## AlN (aluminum nitride) (No. 186), ordered alloy with Sc substituting for 1 of 4 Al atoms, B4 (wurtzite) lattice, electrically neutral P3m1 cell of Al3ScN4, layered ordering with all-Sc (0001) planes, [-12-10] shear deformation on (10-10), all other stresses held at zero
DFT (r2SCAN) results
true shear stress at a shear strain of 1.4%: 1.50 GPa
true shear stress at a shear strain of 3.5%: 3.73 GPa
true shear stress at a shear strain of 7%: 7.16 GPa
true shear stress at a shear strain of 10.5%: 10.1 GPa
true shear stress at a shear strain of 14%: 12.2 GPa
true shear stress at a shear strain of 17.5%: 13.6 GPa

## SiO2 (No. 152), α-quartz structure, (01-11)[2-1-10] shear, all other stress components relaxed
DFT (r2SCAN) results
remark: the indices depend on the axes' setting, which may be turned 180° about c from the usual one
true shear stress at a shear strain of 21%: 9.79 GPa
true shear stress at a shear strain of 24.5%: 12.0 GPa
true shear stress at a shear strain of 28%: 13.8 GPa
true shear stress at a shear strain of 29.8%: 14.1 GPa
true shear stress at a shear strain of 31.5%: 13.9 GPa
true shear stress at a shear strain of 35%: 13.6 GPa

## Mo (No. 229), fully relaxed (110)[001] shear deformation
DFT-PBEsol results
true shear stress at a shear strain of 1.4%: 1.52 GPa
true shear stress at a shear strain of 3.5%: 3.77 GPa
true shear stress at a shear strain of 7%: 7.34 GPa
true shear stress at a shear strain of 10.5%: 10.8 GPa
true shear stress at a shear strain of 14%: 14.1 GPa
true shear stress at a shear strain of 17.5%: 16.9 GPa

## Si (No. 227), (111)[11-2] shear with a fixed superimposed hydrostatic pressure of 4 GPa, other stresses relaxed to their hydrostatic values, stress and strain in excess of the hydrostatic preload
DFT-PBEsol results
true shear stress at a shear strain of 21%: 5.82 GPa
true shear stress at a shear strain of 24.5%: 5.94 GPa
true shear stress at a shear strain of 28%: 5.87 GPa
true shear stress at a shear strain of 31.5%: 5.59 GPa

## LiNbO3 (lithium niobium oxide) (No. 161), LiNbO3-type crystal, [-1100] shear loading on (0001), cell otherwise free to relax
DFT (r2SCAN) results
true shear stress at a shear strain of 1.4%: 0.84 GPa
true shear stress at a shear strain of 3.5%: 2.22 GPa
true shear stress at a shear strain of 7%: 4.78 GPa
true shear stress at a shear strain of 10.5%: 7.26 GPa
true shear stress at a shear strain of 14%: 9.39 GPa
true shear stress at a shear strain of 17.5%: 10.8 GPa

## Fe (No. 229), fully relaxed (001)[100] shear deformation
DFT-PBEsol results
remark: functionals differ widely for this metal
true shear stress at a shear strain of 18.4%: 18.9 GPa
true shear stress at a shear strain of 18.8%: 18.9 GPa
true shear stress at a shear strain of 19.2%: 18.1 GPa

## intermetallic RuAl (No. 221), fully relaxed (112)[11-1] shear deformation
DFT-PBEsol results
true shear stress at a shear strain of 1.4%: 1.39 GPa
true shear stress at a shear strain of 3.5%: 3.51 GPa
true shear stress at a shear strain of 7%: 7.15 GPa
true shear stress at a shear strain of 10.5%: 10.9 GPa
true shear stress at a shear strain of 14%: 14.4 GPa
true shear stress at a shear strain of 17.5%: 17.3 GPa

## GaAs (gallium arsenide) (No. 216), ordered alloy with Mg substituting for 1 of 8 Ga atoms, neutral Ga7MgAs8 supercell, space group F-43m, (111)[11-2] shear, all other stress components relaxed
DFT (r2SCAN) results
true shear stress at a shear strain of 21%: 4.20 GPa
true shear stress at a shear strain of 24.5%: 4.57 GPa
true shear stress at a shear strain of 28%: 4.84 GPa
true shear stress at a shear strain of 31.5%: 4.93 GPa
true shear stress at a shear strain of 33.2%: 4.85 GPa
true shear stress at a shear strain of 35%: 4.71 GPa